Task: estimate the SevenNet-l3i5 (machine-learned potential) result for Ni2CoAl5 (Imm2, #44).
Answer: formation energy per atom -0.40 eV/atom